Relaxed structures from a DFT study of interstitial H in amorphous In-W oxide (In:W = 14:1)

They can include metastable forms and reference structures, such as a clean host or a free molecule. Learned potentials proposed many of the starting structures, and made any amorphous part.

A periodic cell (HIn56O96W4, charge -1), relaxed in HSE06:
157
Lattice="12.7012 0 0 0 12.7012 0 0 0 12.7012" pbc="T T T"
O 5.756 10.998 0.254
In 4.26 7.418 0.35
O 7.821 7.396 0.393
O 2.235 11.967 0.445
O 1.43 2.636 0.486
O 8.801 10.282 0.717
In 3.023 1.24 0.92
O 0.842 6.36 0.866
O 2.931 8.992 0.861
In 6.253 0.238 0.957
O 6.979 3.114 0.986
In 3.839 10.781 1.143
In 10.554 9.123 1.236
O 0.104 9.227 1.189
In 2.056 4.573 1.272
In 11.447 5.553 1.322
In 5.444 4.511 1.417
In 0.345 11.392 1.386
In 12.075 2.109 1.472
O 3.773 5.97 1.742
O 3.837 3.258 1.835
O 9.558 4.698 1.791
O 5.513 8.649 1.8
O 12.618 4.008 2.138
In 8.686 2.841 2.158
In 8.428 6.422 2.203
O 0.161 0.487 2.341
O 10.499 7.308 2.257
In 8.851 11.628 2.297
O 4.454 12.452 2.258
O 7.739 0.683 2.358
O 10.914 10.84 2.369
In 0.873 7.764 2.505
O 10.318 1.679 2.72
O 6.688 5.443 2.755
O 6.965 10.702 2.948
O 2.547 1.626 3.15
O 7.709 8.149 3.342
O 1.656 11.149 3.291
W 6.171 9.169 3.377
O 2.133 4.413 3.482
O 0.065 6.165 3.565
O 2.476 7.974 3.689
W 3.614 2.906 3.885
O 5.098 1.868 3.969
In 3.722 6.437 4.046
O 4.62 4.546 4.107
In 1.114 0.313 4.219
O 8.138 3.225 4.195
W 0.307 4.228 4.201
O 12.54 8.845 4.181
O 4.693 10.169 4.167
In 4.458 12.248 4.342
O 0.28 2.461 4.428
O 11.215 4.485 4.378
In 11.031 6.903 4.417
O 9.334 11.547 4.355
O 8.931 6.007 4.488
In 11.103 10.326 4.458
In 10.312 0.845 4.6
O 5.332 7.741 4.553
In 6.635 4.755 4.729
In 1.715 9.695 4.718
In 7 1.627 4.995
O 11.939 12.316 5.06
O 10.006 8.572 5.171
O 2.831 0.086 5.517
In 9.536 4.291 5.549
In 8.06 7.662 5.49
O 7.004 9.508 5.472
O 3.039 2.888 5.582
O 6.179 12.497 5.601
O 0.858 4.72 5.847
H 11.586 2.623 5.92
In 8.022 11.345 5.927
O 8.658 0.802 5.988
O 10.641 2.436 5.983
O 6.347 3.168 6.177
In 5.013 9.138 6.198
O 3.45 6.138 6.312
O 6.823 6.092 6.306
O 2.896 8.963 6.253
O 0.946 10.908 6.438
O 10.93 6.264 6.499
O 10.94 10.511 6.651
O 0.492 0.775 7.12
O 4.523 10.895 7.124
In 2.61 4.302 7.201
In 10.769 8.362 7.211
W 12.104 11.885 7.217
In 2.044 7.388 7.35
In 2.62 0.992 7.462
O 8.842 3.96 7.467
O 8.683 7.781 7.542
O 0.142 8.23 7.527
O 10.754 0.273 7.681
In 5.279 6.135 7.691
In 2.593 10.614 7.721
In 12.001 5.025 7.801
In 9.305 1.853 7.87
O 7.601 10.954 7.939
In 5.834 12.244 7.855
O 4.6 1.211 8.173
In 6.025 2.783 8.155
O 4.492 4.182 8.153
O 5.612 8.325 8.204
O 1.299 5.685 8.338
In 12.491 2.386 8.442
O 1.96 2.737 8.434
In 8.55 5.768 8.54
O 7.451 1.201 8.628
O 12.494 11.234 8.839
O 2.498 8.869 8.89
In 7.555 8.96 8.89
O 2.497 12.192 9.003
O 3.824 6.376 9.238
O 6.591 5.516 9.323
O 10.541 5.602 9.287
O 10.788 8.963 9.291
In 0.28 9.164 9.389
O 10.388 2.343 9.64
O 5.664 12.011 9.949
In 4.146 8.249 9.986
O 8.501 7.335 10.148
O 0.172 1.236 10.184
O 5.641 2.819 10.321
In 4.632 4.722 10.338
O 9.747 12.199 10.334
In 7.678 12.28 10.261
In 4.54 0.926 10.508
In 1.51 5.843 10.465
O 0.077 4.218 10.569
O 7.915 10.09 10.644
In 10.689 7.217 10.674
O 0.18 7.448 10.666
In 10.056 10.295 10.803
In 1.296 12.171 10.885
In 1.468 2.761 11.038
In 10.61 4.036 10.965
O 1.186 10.112 10.985
O 8.438 4.304 11.114
In 11.043 0.864 11.151
O 2.653 1.094 11.216
O 2.8 4.399 11.327
In 7.405 6.153 11.465
O 2.811 7.31 11.473
O 5.515 8.28 11.527
In 7.253 2.74 11.678
O 7.632 0.754 11.974
O 10.808 8.864 11.957
O 10.76 5.759 12.124
O 5.54 5.422 12.176
O 12.189 12.116 12.203
In 1.254 8.499 12.273
O 10.882 2.447 12.495
O 4.856 1.274 12.596
In 7.058 9.387 12.577

A periodic cell (In56O96W4), relaxed in r2SCAN:
156
Lattice="12.7012 0 0 0 12.7012 0 0 0 12.7012" pbc="T T T"
O 5.725 11.033 0.213
O 2.158 11.949 0.314
O 1.382 2.655 0.385
In 4.302 7.38 0.363
O 7.876 7.446 0.424
O 2.964 8.966 0.825
O 8.827 10.433 0.752
In 2.972 1.236 0.852
O 0.811 6.295 0.906
In 6.231 0.26 0.981
O 7.007 3.13 0.984
In 3.792 10.786 1.121
O 0.082 9.133 1.201
In 11.409 5.508 1.286
In 10.475 9.12 1.291
In 0.271 11.303 1.286
In 12.065 2.091 1.436
In 1.991 4.509 1.385
In 5.41 4.456 1.425
O 9.511 4.704 1.704
O 3.739 5.933 1.784
O 5.551 8.627 1.78
O 3.777 3.221 1.857
O 0.24 0.449 2.176
In 8.73 2.851 2.195
O 12.582 3.977 2.158
In 8.389 6.407 2.239
O 4.406 12.457 2.222
O 10.523 7.272 2.272
O 10.998 10.867 2.335
In 8.97 11.823 2.344
O 7.654 0.79 2.515
In 0.77 7.66 2.563
O 10.337 1.579 2.75
O 6.628 5.429 2.786
O 6.928 10.774 2.848
O 2.513 1.582 3.14
O 1.646 11.062 3.174
O 7.786 8.212 3.304
W 6.229 9.223 3.341
O 2.014 4.275 3.61
O 0.004 6.048 3.746
O 2.449 7.9 3.656
O 5.072 1.768 3.948
W 3.607 2.828 3.917
In 3.811 6.444 4.011
In 1.14 0.216 4.114
O 4.575 4.466 4.128
O 4.688 10.146 4.136
O 8.28 3.255 4.243
O 12.503 8.792 4.201
W 0.184 4.114 4.293
O 11.073 4.2 4.299
O 9.295 11.361 4.309
In 4.546 12.228 4.343
O 0.143 2.278 4.4
In 10.95 6.934 4.41
In 11.102 10.348 4.424
O 8.9 5.993 4.473
O 5.405 7.725 4.562
In 1.767 9.638 4.637
In 6.662 4.656 4.742
In 10.754 1.364 4.829
In 7.185 1.516 4.791
O 11.948 12.307 5.036
O 9.98 8.579 5.235
O 7.036 9.535 5.433
In 8.003 7.643 5.487
O 2.831 12.617 5.479
O 3.011 2.734 5.65
O 6.322 12.477 5.583
In 9.583 4.35 5.777
O 8.915 0.86 5.88
O 6.297 2.986 6.012
O 0.595 4.528 6.035
In 8.187 11.325 5.978
O 3.427 6.077 6.232
O 2.942 8.941 6.233
In 5.077 9.172 6.183
O 6.832 6.026 6.323
O 10.725 6.119 6.42
O 0.881 10.714 6.37
O 10.892 2.719 6.608
O 10.813 10.57 6.663
O 0.584 0.653 7.007
In 2.61 4.253 7.144
O 4.567 10.953 7.058
W 12.146 11.815 7.161
In 10.636 8.49 7.268
In 2.678 1.03 7.354
In 2.202 7.384 7.41
O 8.492 3.926 7.572
O 8.632 7.783 7.57
O 0.001 7.856 7.592
In 2.619 10.659 7.61
O 10.892 0.294 7.743
In 5.27 6.179 7.651
In 9.287 1.833 7.832
In 12.15 5.674 7.796
In 5.894 12.296 7.814
In 6.128 2.825 8.045
O 7.65 10.957 7.962
O 4.616 1.274 8.148
O 4.511 4.185 8.107
O 5.623 8.38 8.214
In 12.347 2.128 8.275
O 1.719 2.721 8.326
O 1.418 5.642 8.34
O 7.456 1.157 8.572
In 8.485 5.744 8.632
O 12.614 11.152 8.774
O 2.456 8.943 8.877
O 2.543 12.214 8.922
In 7.585 9.005 8.971
O 3.757 6.469 9.112
O 10.585 5.643 9.201
O 10.812 9.04 9.342
O 6.479 5.664 9.41
In 0.294 9.11 9.387
O 10.541 2.413 9.501
O 5.667 12.014 9.917
In 4.168 8.29 9.984
O 0.166 1.108 10.172
O 8.519 7.321 10.165
O 9.732 12.273 10.177
O 5.734 2.853 10.258
O 0.063 4.192 10.342
In 4.665 4.74 10.279
In 7.676 12.233 10.296
In 4.599 0.986 10.468
In 1.535 5.814 10.486
In 10.645 7.272 10.684
O 0.182 7.401 10.661
O 8.015 10.109 10.725
In 1.387 12.115 10.772
In 1.447 2.727 10.882
In 10.645 4.063 10.877
O 8.448 4.364 10.988
O 1.139 10.084 11.026
In 10.275 10.504 11.025
In 11.01 0.87 11.117
O 2.681 1.101 11.145
O 2.83 4.327 11.172
In 7.337 6.234 11.501
O 2.843 7.277 11.461
O 5.59 8.245 11.506
In 7.307 2.768 11.669
O 7.669 0.761 12.019
O 10.762 8.83 12.022
O 10.817 5.745 12.062
O 11.822 11.833 12.098
O 5.488 5.446 12.216
In 1.262 8.442 12.305
O 10.86 2.462 12.446
O 4.86 1.336 12.583
In 7.09 9.454 12.613
